Calculated properties

rhodium aluminide (space group Pm-3m, No. 221), I interstitial, lowest-energy site, I coordinated by 2 Al and 4 Rh, host Al pushed off lattice sites
functional: r2SCAN
lowest of the three local vibrational mode energies of I (host atoms fixed): 24 meV
I vibrational energy ħω (middle of three modes, frozen host lattice): 24 meV
vibrational quantum hν of I in a rigid host (stiffest of three modes): 32 meV

RuSi (space group Pm-3m), interstitial I, most stable site, I takes a site of Si and pushes that atom out, I next to 8 Ru and 7 Si, host Si displaced off the lattice sites
functional: r2SCAN
lowest of the three local vibrational mode energies of I (host atoms fixed): 21 meV
I vibrational energy ħω (middle of three modes, frozen host lattice): 22 meV
vibrational quantum hν of I in a rigid host (stiffest of three modes): 22 meV

Ni2Al3 (space group P-3m1, No. 164), I interstitial, competing low-energy geometry, I_Al plus the kicked-out Al in an off-lattice position, I coordination: 5 Ni + 6 Al, d(I–nearest ideal Al site) = 0.28 Å
functional: r2SCAN
lowest of the three local vibrational mode energies of I (host atoms fixed): 11 meV
I vibrational energy ħω (middle of three modes, frozen host lattice): 18 meV
vibrational quantum hν of I in a rigid host (stiffest of three modes): 22 meV